First-principles data

compound, symmetry, system, method, remark, result
InSn2Se2Br, P21/m, -, r²SCAN+rVV10, -, volume 28.1 Å³/atom
Sr16Co7PdMo8O48, P1, -, r²SCAN+U, the magnetic order is undecided, net moment 0.01 μB/atom
NaNbTe2, P21/m, (001) face, r²SCAN+rVV10, -, work function 1.92 eV
RhGeP, Pmn21, (110) face, r2SCAN, -, work function 4.82 eV
LiCuO2, C2/m, -, r2SCAN, -, density 4.58 g/cm³; energy above competing phases 26 meV/atom; cohesive energy 4.04 eV/atom
YAl3O6, C2/c, -, r2SCAN, -, shear modulus 90 GPa; Young's modulus 230 GPa
LiAl2SbTe2, I-4m2, -, r²SCAN+rVV10, -, bulk modulus 39 GPa
CaSnN2, R-3m, Al on Sn's site, the study of a defect in HSE06 (with r²SCAN+rVV10's lattice and size correction), -, "defect's donor level by HSE06, below the conduction-band bottom 2.16 eV; defect's acceptor level by HSE06, above the valence-band top 0.69 eV; defect's deepest level by HSE06, from the nearer band edge 0.69 eV"